amorphous InZnO_x (In/Zn = 1/2), O atom (bonded to 1 In and 3 Zn; 2.63 Å from the defect) at an O vacancy holding one H (charge -1; as H on metal; the missing O was bonded to 1 In and 3 Zn; nearest metals Zn at 1.9 Å, Zn at 2.1 Å, In at 2.3 Å, Zn at 2.4 Å and Zn at 2.8 Å) / LAK on r2SCAN geometries (remark: such values missed their lab check; a learned potential made the glass; it may ionize in a larger cell; metals trap two of the electrons, and in HSE06 such forms are almost never as stable as charge +1; the sign means little, as η is near 1) / ¹⁷O quadrupole coupling constant (C_Q) -1.46 MHz
cassiterite (SnO$_{2}$), Os replacing Sn, spin-polarized, total moment 1 μB at charge state +3 and 0 μB at charge state +2 / DD-r2SCAN (remark: a lower electronic state was found; such barriers missed their lab check, and real ones can be far lower) / classical barrier for electron capture at charge state +3 (configuration-coordinate diagram) 2.11 eV / Marcus activation energy for electron capture by the defect in charge state +3 2.20 eV / classical h⁺ capture barrier (CCD curve crossing, q$_{initial}$ = +2) 0.01 eV / E$_{b}$ (Marcus), hole capture, q = +2 0.02 eV
ZnInGaO4 (R3m), Au on In's site, ordered model, neutral / r²SCAN / d(Au–O) for the 4 closest O atoms 2.06 Å / radial force constant k$_{r}$ between Au and each of its 4 nearest O neighbours 10.4 eV/Å² / 5th shortest Au–O interatomic distance 2.60 Å / k$_{stretch}$(Au–O) for the 5th nearest O 1.3 eV/Å² / 6th shortest Au–O interatomic distance 2.63 Å / k$_{stretch}$(Au–O) for the 6th nearest O 1.1 eV/Å²
orthorhombic GeAsSe (Pnna, No. 52), Mn interstitial, Δμ$_{i}$ = 0 for all elements, relative to the elemental phases / rev-vdW-DF2 with HSE06 band edges (remark: a lower state may be missing; not checked against measurements) / formation energy with the Fermi level at midgap 0.76 eV / preferred defect charge q with the electron chemical potential at mid-gap 2 e